Computed values

| Crystal | Symmetry | System | Functional | Result |
|---|---|---|---|---|
| Cu2Se3Si | No. 44 | - | r²SCAN | minimum optical phonon frequency ω_min at the Γ point (imaginary modes negative) 53.27 cm⁻¹; lattice thermal conductivity (κ_xx + κ_yy + κ_zz)/3 at 300 K 5.103 W m⁻¹ K⁻¹; mean κ_lat of the monoisotopic crystal at T = 300 K 5.166 W m⁻¹ K⁻¹ |
| titanium tungsten carbide Ti2W3C5 | No. 38 | - | GGA-PBEsol | minimum optical phonon frequency ω_min at the Γ point (imaginary modes negative) 120.5 cm⁻¹ |
| OPYZn | No. 166 | - | GGA-PBEsol | minimum optical phonon frequency ω_min at the Γ point (imaginary modes negative) 84.40 cm⁻¹; lattice thermal conductivity (κ_xx + κ_yy + κ_zz)/3 at 300 K 8.398 W m⁻¹ K⁻¹; phonon thermal conductivity perpendicular to the c-axis at 300 K 9.484 W m⁻¹ K⁻¹; lattice thermal conductivity parallel to c (300 K) 6.225 W m⁻¹ K⁻¹; mean κ_lat of the monoisotopic crystal at T = 300 K 8.616 W m⁻¹ K⁻¹ |
| beryllium mercury selenide BeHg4Se5 | No. 82 | -2% (001) biaxial strain | vdW-DF2 | minimum optical phonon frequency ω_min at the Γ point (imaginary modes negative) 18.52 cm⁻¹ |
| strontium magnesium titanium oxide SrMg2Ti2O7 | No. 44 | -3% strain along the [100] axis, no transverse cell relaxation | r²SCAN | minimum optical phonon frequency ω_min at the Γ point (imaginary modes negative) 112.3 cm⁻¹; direction-averaged optical dielectric constant 4.596; directionally averaged long-wavelength refractive index 2.144 |
| chromium mononitride | No. 186 | - | MACE-MPA-0 (machine-learned potential) | minimum optical phonon frequency ω_min at the Γ point (imaginary modes negative) -35.51 cm⁻¹ |
| intermetallic TaPd2Ni | No. 123 | - | HSE03 | minimum optical phonon frequency ω_min at the Γ point (imaginary modes negative) 101.1 cm⁻¹ |
| barium gold cadmium arsenide Ba3Au2Cd2As4 | No. 164 | - | HSE | minimum optical phonon frequency ω_min at the Γ point (imaginary modes negative) 33.60 cm⁻¹ |